Within hybrid DFT (HSE06), NbLi₆RbO₆ [R-3m, no. 166] is found to have a computed minimum vertical gap between the valence and conduction bands of 5.54 eV and a computed band gap in the presence of spin-orbit coupling of 5.32 eV. Within r2SCAN+rVV10, C₆H₅NO₇PbS [P-1, no. 2] is found to have a computed minimum vertical gap between the valence and conduction bands of 2.28 eV and a computed band gap in the presence of spin-orbit coupling of 2.17 eV. CdK₂Rb₂As₂ [R-3m, no. 166] was studied in hybrid DFT (HSE06), where its computed minimum vertical gap between the valence and conduction bands equals 1.30 eV and its computed band gap in the presence of spin-orbit coupling equals 1.19 eV. AlAgFr₂Cl₆ [Fm-3m, no. 225] was studied in r2SCAN+rVV10, where its computed minimum vertical gap between the valence and conduction bands equals 2.84 eV, its computed band gap in the presence of spin-orbit coupling equals 2.82 eV and its computed min. direct gap (incl. SOC) equals 2.82 eV. Within hybrid DFT (HSE06), NpKTe₂ [R-3m, no. 166] is found to have a computed minimum vertical gap between the valence and conduction bands of 1.73 eV. Within hybrid DFT (HSE06), BaAuTeF [P4/nmm] is found to have a computed minimum vertical gap between the valence and conduction bands of 1.46 eV, a computed band gap in the presence of spin-orbit coupling of 1.33 eV and a computed min. direct gap (incl. SOC) of 1.33 eV. C₄H₇K₃O₁₂P₂ [P-1, no. 2] was studied in hybrid DFT (HSE06), where its computed minimum vertical gap between the valence and conduction bands equals 6.90 eV and its computed band gap in the presence of spin-orbit coupling equals 6.87 eV. Within r2SCAN+rVV10, Na₂CsSbBr₆ [R3, no. 146] is found to have a computed minimum vertical gap between the valence and conduction bands of 3.42 eV and a computed band gap in the presence of spin-orbit coupling of 3.11 eV. stannite HgCu₂GeTe₄ [I-42m, no. 121] was studied in hybrid DFT (HSE06), where its computed minimum vertical gap between the valence and conduction bands equals 0.42 eV, its computed band gap in the presence of spin-orbit coupling equals 0.13 eV and its computed min. direct gap (incl. SOC) equals 0.17 eV. Within hybrid DFT (HSE06), RuAsSe [P2₁/c, no. 14] is found to have a computed minimum vertical gap between the valence and conduction bands of 1.59 eV and a computed band gap in the presence of spin-orbit coupling of 1.23 eV. Within hybrid DFT (HSE06), NaMoP2O7 [P21/c] is found to have a computed minimum vertical gap between the valence and conduction bands of 4.11 eV. Within hybrid DFT (HSE06), Na2BiCrF8 [Cmmm] is found to have a computed minimum vertical gap between the valence and conduction bands of 4.68 eV and a computed band gap in the presence of spin-orbit coupling of 4.20 eV. MgCo₃O₁₃P₃ [P-1, no. 2] was studied in r2SCAN+U, where its computed minimum vertical gap between the valence and conduction bands equals 1.04 eV. Within hybrid DFT (HSE06), CrCa₅N₅ [C2/m, no. 12] is found to have a computed minimum vertical gap between the valence and conduction bands of 0.77 eV and a computed band gap in the presence of spin-orbit coupling of 0.59 eV. MgNiP2O7 [P-1] was studied in r2SCAN+U, where its computed minimum vertical gap between the valence and conduction bands equals 3.86 eV. ZnCuAg₂F₆ [P2₁/c, no. 14] was studied in hybrid DFT (HSE06), where its computed minimum vertical gap between the valence and conduction bands equals 3.69 eV.